Formula	System	Method	Remark	¹¹⁵In nuclear quadrupole coupling constant (C_Q) [MHz]
amorphous InGaZnO4 with a low mass density of 5.53 g cm⁻³	In atom (bonded to 6 O at 2.12 to 2.24 Å), sample 3, generated by quenching, no defect introduced	r2SCAN with semicore states	such values missed their lab check, which had only other elements; a learned potential made the glass	-121